Simulation summary

[r²SCAN with half a core hole] amorphous InGaZnO4, O atom (neighbours Ga at 1.88 Å (which has 4 O), Ga at 1.95 Å (5 O), Zn at 2.03 Å (4 O), In at 2.14 Å (5 O)), sample 8, generated by quenching, no defect introduced, smeared by 1 eV, energy axis anchored to the peak position measured for ZnO (remark: not checked against measurements; a learned potential made the glass): σ_abs at the only O K-edge peak = 1.38 Mb